Compound & Symmetry & Case & Functional & Result & experiment \\
\hline
tetragonal BaAu$_2$O$_2$ & I4$_1$/amd, tetragonal & - & r²SCAN & theoretical density 9.76 g cm⁻³; energy relative to competing phases 73 meV/atom; E$_{coh}$ 4.16 eV atom⁻¹ & - \\
rhombohedral Ba$_3$SiO & R-3, rhombohedral & - & r2SCAN+rVV10 & theoretical density 4.58 g cm⁻³; energy relative to competing phases 242 meV/atom; E$_{coh}$ 4.07 eV atom⁻¹; DOS(E$_F$) 0.45 per eV per atom & - \\
PrRhSi & P4/nmm & - & r²SCAN & theoretical density 7.09 g cm⁻³; DOS(E$_F$) 0.142 per eV per atom & - \\
cubic Sm$_5$Ag$_8$In$_3$ & Pm-3m, cubic & - & r²SCAN & theoretical density 8.96 g cm⁻³; energy relative to competing phases 92 meV/atom; DOS(E$_F$) 0.73 per eV per atom & - \\
cubic TiCo$_6$Al & Fm-3m, cubic & - & r²SCAN & theoretical density 7.72 g cm⁻³; energy relative to competing phases 166 meV/atom; E$_{coh}$ 4.72 eV atom⁻¹; DOS(E$_F$) 0.55 per eV per atom & - \\
trigonal La$_4$IrCu$_2$Si$_3$HBr & P3m1, trigonal & - & r²SCAN & theoretical density 6.64 g cm⁻³; energy relative to competing phases 42 meV/atom; E$_{coh}$ 4.96 eV atom⁻¹; DOS(E$_F$) 0.45 per eV per atom & - \\
orthorhombic titanium orthosilicate & Cmcm, orthorhombic & - & r²SCAN & theoretical density 3.55 g cm⁻³; energy relative to competing phases 139 meV/atom; E$_{coh}$ 6.47 eV atom⁻¹ & - \\
orthorhombic BaPtSe$_2$ & Cmcm, orthorhombic & - & r2SCAN+rVV10 & theoretical density 7.25 g cm⁻³; energy relative to competing phases 95 meV/atom; E$_{coh}$ 4.73 eV atom⁻¹; DOS(E$_F$) 0.09 per eV per atom & - \\
Li3SrMnN3 & R-3 & - & r²SCAN & theoretical density 3.67 g cm⁻³; energy relative to competing phases -18 meV/atom; E$_{coh}$ 3.78 eV atom⁻¹ & - \\
tetragonal Zn$_2$InTaN$_4$ & I-42m, tetragonal & - & r2SCAN+rVV10 & theoretical density 7.65 g cm⁻³; energy relative to competing phases 3 meV/atom; E$_{coh}$ 4.77 eV atom⁻¹ & - \\
orthorhombic zinc metavanadate & Pbcn, orthorhombic & - & r²SCAN & theoretical density 4.84 g cm⁻³; energy relative to competing phases 11 meV/atom; E$_{coh}$ 5.42 eV atom⁻¹ & ZnV2O6 (C2): density = 4.38 g/cm³ (single crystal, X-ray density) \\
orthorhombic AuAl$_3$ & Cmcm, orthorhombic & no spin & r²SCAN & theoretical density 6.48 g cm⁻³; E$_{coh}$ 3.80 eV atom⁻¹; DOS(E$_F$) 0.317 per eV per atom & - \\
tetragonal Ta$_7$InTe$_2$ & P4/mmm, tetragonal & - & r2SCAN+rVV10 & theoretical density 12.42 g cm⁻³; energy relative to competing phases 55 meV/atom; E$_{coh}$ 6.72 eV atom⁻¹; DOS(E$_F$) 0.63 per eV per atom & - \\
rhombohedral Cu$_3$S$_8$ & R-3, rhombohedral & - & r2SCAN+rVV10 & theoretical density 3.96 g cm⁻³; energy relative to competing phases 80 meV/atom; E$_{coh}$ 3.46 eV atom⁻¹; DOS(E$_F$) 0.66 per eV per atom & - \\
Bi15CuTi15MoO56 & C2 & - & r²SCAN & theoretical density 7.19 g cm⁻³; energy relative to competing phases 26 meV/atom; E$_{coh}$ 5.47 eV atom⁻¹ & - \\
Li4Be3ZnSb4 & I-42m & - & r²SCAN & theoretical density 4.72 g cm⁻³; energy relative to competing phases 6 meV/atom; E$_{coh}$ 2.81 eV atom⁻¹ & - \\
orthorhombic CsAuO$_2$ & Cmcm, orthorhombic & - & r²SCAN & theoretical density 6.09 g cm⁻³; E$_{coh}$ 3.34 eV atom⁻¹ & - \\
trigonal Zr$_3$Be$_2$Pb$_2$Si$_2$ & P-3m1, trigonal & - & r²SCAN & theoretical density 7.39 g cm⁻³; energy relative to competing phases 68 meV/atom; E$_{coh}$ 4.94 eV atom⁻¹; DOS(E$_F$) 0.28 per eV per atom & - \\
monoclinic Ba$_2$TaN$_3$ & C2/c, monoclinic & - & r²SCAN & theoretical density 6.79 g cm⁻³; energy relative to competing phases -256 meV/atom; E$_{coh}$ 5.72 eV atom⁻¹ & - \\
orthorhombic Hf$_4$AsN$_4$Te & Pmma, orthorhombic & - & r²SCAN & theoretical density 10.29 g cm⁻³; E$_{coh}$ 6.56 eV atom⁻¹; DOS(E$_F$) 0.12 per eV per atom & - \\
triclinic Fe$_3$Al$_3$Si$_2$ & P1, triclinic & - & r²SCAN & theoretical density 5.14 g cm⁻³; energy relative to competing phases 31 meV/atom; E$_{coh}$ 4.51 eV atom⁻¹; DOS(E$_F$) 0.17 per eV per atom & - \\
tetragonal CsLaIr$_4$Si$_4$ & P4/nmm, tetragonal & - & r²SCAN & theoretical density 9.08 g cm⁻³; energy relative to competing phases 40 meV/atom; E$_{coh}$ 5.99 eV atom⁻¹; DOS(E$_F$) 0.38 per eV per atom & - \\
monoclinic Ga$_{36}$AsN$_{35}$ & Pm, monoclinic & - & r²SCAN & theoretical density 6.10 g cm⁻³; energy relative to competing phases 41 meV/atom; E$_{coh}$ 4.39 eV atom⁻¹; DOS(E$_F$) 0.01 per eV per atom & - \\
Cu5Al & P-62m & - & r²SCAN & theoretical density 8.06 g cm⁻³; energy relative to competing phases -1 meV/atom; E$_{coh}$ 3.98 eV atom⁻¹; DOS(E$_F$) 0.27 per eV per atom & - \\
PdAs2 & Pnnm & - & r2SCAN+rVV10 & theoretical density 7.62 g cm⁻³; energy relative to competing phases 29 meV/atom; E$_{coh}$ 3.85 eV atom⁻¹; DOS(E$_F$) 0.25 per eV per atom & PdAs2 (pyrite, Pa-3): density = 7.935 g/cm³ (298 K) \\
Sr3Al2P4 & C2/c & - & r²SCAN & theoretical density 3.26 g cm⁻³; energy relative to competing phases -48 meV/atom; E$_{coh}$ 4.09 eV atom⁻¹ & - \\
orthorhombic Sr$_2$Ca$_3$Cr$_2$O$_7$ & Immm, orthorhombic & - & r²SCAN & theoretical density 4.38 g cm⁻³; energy relative to competing phases 66 meV/atom; E$_{coh}$ 5.40 eV atom⁻¹ & - \\
BiZnO2Cl & P4mm & - & r2SCAN+D4 & theoretical density 6.42 g cm⁻³; energy relative to competing phases 40 meV/atom & - \\
hexagonal titanium cobalt antimonide & P-62m, hexagonal & - & r²SCAN & theoretical density 7.86 g cm⁻³; energy relative to competing phases 372 meV/atom; E$_{coh}$ 4.27 eV atom⁻¹; DOS(E$_F$) 0.56 per eV per atom & - \\
monoclinic CsAlTe$_2$ & C2/c, monoclinic & - & r2SCAN+rVV10 & theoretical density 4.29 g cm⁻³; energy relative to competing phases -94 meV/atom; E$_{coh}$ 3.37 eV atom⁻¹ & - \\
Zr$_2$InC MAX phase & - & - & r²SCAN & theoretical density 6.98 g cm⁻³; energy relative to competing phases -37 meV/atom; E$_{coh}$ 6.17 eV atom⁻¹; DOS(E$_F$) 0.26 per eV per atom & density = 7.1 g/cm³ (theoretical density from lattice parameters) \\
Be2Al3As3Te2 & R3m & - & r²SCAN & theoretical density 4.21 g cm⁻³; energy relative to competing phases 17 meV/atom; E$_{coh}$ 3.70 eV atom⁻¹ & - \\